Computed values

OFR2 gives Sc2Ga3 (Immm, No. 71) (+1.5% biaxial strain in the (100) plane) a DOS within ~0.2 eV of EF of 0.681 states/eV per atom. TASK predicts that lead-tin yellow type I (Pb2SnO4) (I4/mmm, No. 139) (at 3 GPa) has an E_onset (α = 10 μm⁻¹) of 3.819 eV, a reflectivity at 589 nm of 16.04 %, a n(589 nm) of 2.336, a k at 589 nm of 0.000, a n(193 nm) of 2.508 and a k at 193 nm of 1.375. When Pb2SnO4 (lead-tin yellow type I, P42/mbc) at ambient pressure is measured, the refractive index is 2.29 (at 589 nm). MACE-MPA-0+D3(BJ) (machine-learned potential) predicts that C12H12S4 (P21/c, No. 14) (at 2 GPa) has a lowest ω_opt(Γ) (< 0 if imaginary) of 28.90 cm-1. HSE gives Ta2Pd (I4/mcm, No. 140) a DOS within ~0.2 eV of EF of 0.661 states/eV per atom. r²SCAN gives Zr3Ir2PdGaAl2 (Amm2, No. 38) (on the lattice of Ti3Ir2PdGaAl2) a DOS within ~0.2 eV of EF of 0.280 states/eV per atom. rev-vdW-DF2+SOC predicts that Ni3Co4Al (P4/mmm, No. 123) (on the lattice of Ti3Co4Al) has a magnetic moment of 0.95 μB per atom. PET-OMat-S (machine-learned potential) gives ZrIr2Co (P4/mmm) a single-crystal elastic constant C44 of 169.1 GPa, a VRH Poisson's ratio of 0.261, a polycrystalline longitudinal elastic wave velocity vl of 5.262 km s⁻¹, a vt (polycrystal) of 2.992 km s⁻¹ and a Debye temperature ΘD from the average sound velocity of 402.9 K. OFR2 predicts that MnPt9Au2 (P4/mmm, No. 123) (-1.5% biaxial strain in the (100) plane) has a DOS within ~0.4 eV of EF of 0.916 states/eV per atom, a spin polarization near EF of 6.58 % and a largest local spin magnetic moment μ_spin of 3.807 Bohr magnetons. GGA-PBEsol gives Fe2Co7Pt3 (Cm, No. 8) a formation energy from the elements of -0.01 eV atom⁻¹. HSE gives W3MoO12 (I4mm, No. 107) (+2% biaxial strain in the (110) plane, other dimensions held) a calculated energy band gap of 1.43 eV. BEEF-vdW gives Ba4PtAg (C2/m, No. 12) a cell volume per atom of 50.3 Å3/atom. r2SCAN+D3(BJ) predicts that potassium tetratitanate (K2Ti4O9) (C2/m, No. 12) (at 16 GPa) has a cell volume per atom of 11.3 Å3/atom.